{"compound": "the reaction CHCN* → CH* + CN* on Co/Si-terminated CoSi2(110)", "method": "rev-vdW-DF2", "remark": "the barrier may be too low, as DFT didn't follow the whole path", "C–C distance at the transition state (breaking bond) [angstrom]": 2.38, "magnitude of the TS imaginary frequency with the slab atoms held fixed [cm-1]": 255, "total net Bader charge of the adsorbed species in the TS geometry [e]": -2.83, "zero-point energy correction to the forward activation energy [eV]": -0.08}
{"compound": "the gas-phase ion-pair formation e⁻ + PtCl2(tmeda) → PtCl2⁻ + tmeda⁺ + e⁻", "system": "tmeda: tetramethylethylenediamine", "method": "B2GP-PLYP-D3(BJ)//ωB97X-D3(BJ)", "remark": "not checked against measurements", "0 K thermochemical threshold energy [eV]": 7.07}
{"compound": "an intermediate of the gas-phase protolysis Ti(N(CH3)2)3Cp + HCOOH → Ti(N(CH3)2)2(HCOO)Cp + HN(CH3)2", "system": "singlet, whose only reacting bonds are the old Ti-N and the new H-N", "method": "ωB97X-D3(BJ)", "r_Ti–N (bond cleaved in the reaction) [angstrom]": 2.13, "MBO of the Ti–N bond that breaks in the reaction": 0.58, "r_H–O (bond cleaved in the reaction) [angstrom]": 1.59, "MBO of the H–O bond that breaks in the reaction": 0.30, "distance between the Ti and O atoms that become bonded in the reaction [angstrom]": 3.90, "Ti–O Mayer BO (bond made in the reaction)": 0.03}
{"compound": "hydroxylated (101) face of α-cristobalite SiO₂ with 4.9 OH nm⁻² present as single silanols", "system": "band of the rock of SiH3 bonded to O (2 modes per cell) at the reacting site after the step O-H* + SiH3(NiPr2) → O-SiH3* + HNiPr2, 1.6 nm² cell", "method": "r2SCAN+rVV10", "remark": "the product may have lower forms; less sure, as it couples to atoms that were held", "share of the assigned vibration in the band [%]": 65}
{"compound": "bixbyite In₂O₃", "space_group": "Ia3̄, #206", "system": "Hf on the In site paired with the In vacancy, charge -1, spin 1/2, on the In site with 6 O at a mean 2.18 Å and the In site with 6 O at a mean 2.19 Å, about C1 symmetry, nucleus: In with 6 O at 2.12 to 2.22 Å, 2.16 Å from the atom with the most spin", "method": "r2SCAN on HSE06 geometries", "remark": "this charge is never the stable one", "indium-115 quadrupole coupling constant eQV_zz/h [MHz]": -96.3, "∫(ρ↑ − ρ↓) dV over the atom's Voronoi cell [electrons]": -0.007}
{"compound": "a-In–Ga–Zn–O with cation ratio In:Ga:Zn = 5:1:6", "system": "Zn atom (bonded to 4 O; 3.89 Å from the defect) at an O vacancy (charge +2; the missing O was bonded to 4 Zn; nearest metals Zn at 2.5 Å, Zn at 2.6 Å, Zn at 2.6 Å, Zn at 2.9 Å and Zn at 3.0 Å)", "method": "r²SCAN", "remark": "not checked against measurements; a learned potential made the glass; without the cell's charged background, about 0.2 eV higher per unit of positive charge; with the core hole its sign may differ", "initial-state zinc 1s core-electron binding energy minus its mean value in the film without defects [eV]": 0.44, "change in the atom's initial-state Zn 1s binding energy on introducing the defect [eV]": 0.30}
{"compound": "W at the coincidence interface of Cu(111) with C-terminated 3C-SiC(-1-1-1)", "system": "one solute atom per 0.72 nm², matched at 13:9 surface cells, rotated by 13.9°, SiC strained by -1.4% and -1.4%", "method": "r²SCAN", "remark": "this method missed its lab check; an idealized interface, with no sites tried inside the SiC", "solute-induced change in the work of separation per solute atom in the Rice-Wang model, solute on the Cu side after fracture (negative = embrittling) [eV]": 0.70, "Δ(2γ_int), solute on the Cu fracture surface [J/m2]": 0.16}
{"compound": "cassiterite (SnO₂)", "system": "Ni on the Sn site, charge -2, spin 1, about D2h symmetry", "method": "PBEsol on HSE06 geometries", "remark": "not a gapped ground state in this method", "summed spin population Σρ(Ni) [electrons]": 1.69, "summed spin population Σρ(O) [electrons]": 0.40, "summed spin population Σρ(Sn) [electrons]": -0.09}
{"compound": "hexagonal La₂O₃", "space_group": "P3̄m1, #164", "system": "Cr on the La site, charge 0, spin 3/2, about Cs symmetry, nucleus: La with 7 O at 2.36 to 2.80 Å, 3.97 Å from the atom with the most spin, mean of 2 alike", "method": "PBEsol on HSE06 geometries", "∫(ρ↑ − ρ↓) dV over the atom's Voronoi cell [electrons]": 0.010}
{"compound": "cubic Rh", "space_group": "Fm3̄m, #225", "system": "Mo randomly substituted for Rh, 5.8 per 100 lattice sites", "method": "GGA-PBEsol", "density of states at the Fermi level [states/(eV atom)]": 1.2}
{"compound": "V_O–S complex near the a-HfO₂/a-In₂O₃ interface", "system": "2.4 Å into the amorphous In2O3 from interface 1", "method": "TASK", "remark": "one site in one model; a metastable level in HSE06; the glass itself may hold the carrier; the passivant doesn't stay bonded at the defect; includes a wider rearrangement of the stack; the same calculation in HSE06 missed its lab check", "+5/+4 trap level above the valence band edge of amorphous In₂O₃ [eV]": 0.77}
{"compound": "Ni(iPr-amd)2 adsorbed on Al/Ni-terminated NiAl(110) precovered with 4.9 C2H5 per nm²", "system": "1.64 nm² cell, iPr-amd: N,N'-diisopropylacetamidinate", "method": "optB88-vdW//rev-vdW-DF2", "remark": "the same calculation in rev-vdW-DF2 missed its lab check on clean surfaces; it binds differently on the clean surface", "E_ads − E_ads(clean surface), positive if weaker [eV]": 1.02}
{"compound": "clean ZrN(100)", "system": "ordered monolayer of the phosphonic acid C12H27O3P (R-PO(OH)2 → RPO3H* + ½ H2, R = dodecyl)", "method": "BEEF-vdW on rev-vdW-DF2 geometries", "remark": "this kind of calculation missed its lab check", "grafting density giving the lowest per-molecule energy (of 3.18, 3.82 and 4.77) [molecules/nm²]": 3.18}
{"compound": "single Zn adatom at a close-packed step on vicinal Mo(110)", "method": "r2SCAN+rVV10", "remark": "this method missed its lab check on metal adatoms; the slab's magnetism may be an artefact", "adatom adsorption energy at the lower step edge, referenced to the isolated atom (negative if bound) [eV]": -2.521}
{"compound": "ordered Hf₀.₅Zr₀.₅O₂", "space_group": "Pc, #7", "system": "N on the O site paired with N on the O site, polar orthorhombic phase, Hf and Zr in alternate (001) planes, charge +1, spin 1/2, on the O site with 1 Hf and 2 Zr at a mean 2.11 Å and the O site with 1 Hf and 2 Zr at a mean 2.11 Å, about C1 symmetry, nucleus: N with 1 N at 1.36 Å, 2 Zr at 2.19 to 2.20 Å and 2 Hf at 2.34 to 2.90 Å, part of the defect, 1.36 Å from the atom with the most spin", "method": "HSE", "p-orbital spin population in the atom's PAW sphere [electrons]": 0.182}
{"compound": "orthorhombic Si₂N₂O", "space_group": "Cmc2₁, #36", "system": "F on the O site, net spin 1 μB at charge 0 and 0 μB at charge -1, in a metastable form at charge 0", "method": "HISS + one-dimensional multiphonon theory with HSE06 coupling", "remark": "one charge is never the lowest (negative U); it has rearranged away from the named sites; one vibration describes it poorly; near or past the s-wave limit, so it only shows fast capture; depends on where the coupling is taken; such values missed their lab check badly, and real capture can be far faster", "direct multiphonon electron capture cross-section at 300 K, charge state 0 [cm²]": 8.1e-14}
{"compound": "aminated monoclinic HfO2(001), with 3.8 bridging NH2 and 3.8 bridging OH per nm²", "system": "C atom (bonded to 3 H and C; C-C 1.48 Å) of intact adsorbed acetylacetone (enol), coverage 0.95 per nm²", "method": "PBEsol ΔSCF on r2SCAN+rVV10 geometries", "remark": "its lab check passed, but had no case like this; the surface is metastable, as it has a lower form; at best metastable, as a reacted form is lower", "C 1s BE (vs. E_vac of the adsorbate-free surface, one-point calibration to experiment) [eV]": 290.92}
{"compound": "amorphous indium tungsten oxide (In:W = 14:1 in atomic ratio) with interstitial hydrogen", "system": "mean over sites, Fermi level at the conduction band minimum, against ½H2", "method": "r²SCAN", "remark": "a learned potential made the glass; not checked against measurements; single trapped electrons weren't searched, and may be lower in hybrids; some of its traps are shallow in r2SCAN, and may ionise in a larger cell", "energy required to form the defect in charge state -1 [eV]": 0.90}
{"compound": "amorphous oxide of In and Ga in the atomic ratio 3:1", "system": "O atom (neighbours Ga at 1.94 Å (which has 5 O), In at 2.05 Å (6 O), In at 2.09 Å (6 O)), defect-free, quenched sample 7", "method": "r²SCAN", "remark": "not checked against measurements; a learned potential made the glass", "initial-state oxygen 1s core-electron binding energy minus its mean value in the film without defects [eV]": -0.31}
{"compound": "aqueous equilibrium [Ba(C2H5O7P2)(H2O)6]⁻ ⇌ [Ba(C2H4O7P2)(H2O)4]²⁻ + 2 H2O + H⁺", "system": "ligand, in any protonation state: 1-hydroxyethane-1,1-diphosphonate", "method": "r2SCAN-D4/SMD//B3LYP-D4 with 12 explicit outer waters", "remark": "the same calculation in ωB97M-V/SMD missed its lab check; the method's mean absolute error on like measurements is 2.6 log units", "pKa (25 °C)": 3.2}
{"compound": "SiCl₂I(ads) → SiCl₂(ads) + I(ads) on NiSi(010) (Ni/Si termination, b < a < c)", "method": "RPBE//rev-vdW-DF2", "remark": "not checked against measurements", "reaction energy relative to isolated adsorbed species, without coadsorbate interactions [eV]": -0.70}
{"compound": "aqueous conversion of [As(H2PO4)2(OH)4]⁻ (octahedral, singlet, ligand bound by 2 phosphoryl O, protonated at phosphoryl O ×4) to [As(HPO4)(H2PO4)(OH)3]⁻ (trigonal bipyramidal, singlet, ligand bound by 2 phosphoryl O, protonated at phosphoryl O ×3)", "system": "balanced by liquid water; ligand, in any protonation state: phosphate", "method": "PBE0-D3(BJ)/SMD//B3LYP-D4 with no outer waters", "remark": "not checked against measurements", "Gibbs energy change under standard-state conditions at 25 °C [kJ mol⁻¹]": 14.2}
{"compound": "h-BN", "system": "C on the B site paired with Mg on the B site, at the measured lattice, charge +1, spin 1/2, about C1 symmetry, nucleus: N with 3 B at 1.44 to 1.45 Å, 2.41 Å from the atom with the most spin", "method": "r2SCAN on HSE06 geometries", "¹⁴N NQCC [MHz]": 0.21, "∫(ρ↑ − ρ↓) dV over the atom's Voronoi cell [electrons]": 0.038}
{"compound": "InGaZnO₄ with an amorphous structure", "system": "Ga atom (bonded to 4 O; to 5 O without the defect; 3.77 Å from the defect) at an O vacancy with one H 2.7 Å away (charge -1; as H on metal; the missing O was bonded to 1 In and 3 Zn; the metals nearest to the vacant site are In at 1.4 Å, Zn at 2.2 Å, Zn at 2.4 Å, Zn at 3.0 Å and In at 3.2 Å)", "method": "r²SCAN", "remark": "such values missed their lab check; a learned potential made the glass; metals trap two of the electrons, and in HSE06 such forms are almost never as stable as charge +1; includes a lasting rearrangement of the glass", "⁷¹Ga quadrupolar coupling constant C_Q [MHz]": 27.4, "ηQ": 0.22}